Calculated properties

compound; theory; magnetization M [μB/atom]
thortveitite (Sc2Si2O7); HSE; 0.0